{"compound": "amorphous InGaZnO4 (cooled at 270 K/ps)", "system": "O atom (bonded to 1 In, 2 Ga and 1 Zn; 3.40 Å from the defect) at interstitial H (charge +1; as a hydroxyl; nearest metals Ga at 2.4 Å, Zn at 2.5 Å, Zn at 2.6 Å, In at 2.9 Å and Zn at 2.9 Å)", "method": "r²SCAN", "remark": "such values missed their lab check; a learned potential made the glass; includes a lasting rearrangement of the glass", "C_Q(¹⁷O) [MHz]": -1.90, "quadrupolar asymmetry parameter ηQ": 0.65}